Rb₂AsI₅ (I4mm) by PBEsol+D3(BJ) (remark: doubtful: it includes the strain energy of another functional's geometry) => formation energy from the elements -1.2 eV per atom
Zr2Ir (I4/mcm), +3% shear strain between [100] and [001] by DFT-r2SCAN (remark: without LO-TO splitting) => maximum zone-center phonon frequency (no LO-TO splitting) 203 cm⁻¹